Computed values

| Crystal | Case | Functional | Remark | Result |
|---|---|---|---|---|
| amorphous In-Ga-Zn oxide (In:Ga:Zn = 5:1:3) | In atom (bonded to 5 O; 3.24 Å from the defect) at interstitial H (charge -1; as H on metal; nearest metals Zn at 1.7 Å, In at 1.9 Å, Zn at 2.5 Å, Ga at 2.9 Å and In at 3.2 Å) | LAK on r2SCAN geometries | such values missed their lab check, which had only other elements; a learned potential made the glass; usually not the lowest form at this charge | quadrupole coupling constant C_Q of ¹¹⁵In -187 MHz |
| COOH adsorbed on Ir(111) already carrying 7.8 CO adsorbates per square nanometre | surface cell area 1.03 nm² | r2SCAN+rVV10//rev-vdW-DF2 | the same calculation in rev-vdW-DF2 missed its lab check on clean surfaces; the layer rearranges into a higher form than its reference, and a lower one may exist | formation energy relative to H2O(g), CH4(g) and H2(g) 1.51 eV; adsorption energy difference from the bare surface (positive if weaker) 0.46 eV |
| solid Co(C12H15Si)(cod) (C12H15Si has SMILES C[Si](C)(C)[c-]1ccc2ccccc21) | orthorhombic molecular crystal in Pbca with 8 formula units in the unit cell | r2SCAN-D4//rev-vdW-DF2 | the same calculation in rev-vdW-DF2 missed its lab check on differences between like compounds | ΔE_sub (static, no vibrations) 110.9 kJ mol⁻¹; sublimation enthalpy at 298 K, estimated as the static lattice energy magnitude minus 2RT 105.9 kJ mol⁻¹; D4 contribution to ΔE_sub (static) 80.8 kJ mol⁻¹ |
| gaseous Mo(dmae)2 | name: bis(2-dimethylaminoethoxo)molybdenum | binary-encounter-Bethe (BEB) theory on G0W0 levels//ωB97X-D3(BJ) | not checked against measurements; a ground state's spin is unsure | electron-impact ionisation rate coefficient for Maxwellian electrons at kT = 2 eV 3.2e-15 m³/s; electron-impact ionisation rate coefficient for Maxwellian electrons at kT = 3 eV 1.6e-14 m³/s; electron-impact ionisation rate coefficient for Maxwellian electrons at kT = 5 eV 7.3e-14 m³/s; electron-impact ionisation rate coefficient for Maxwellian electrons at kT = 10 eV 3.1e-13 m³/s |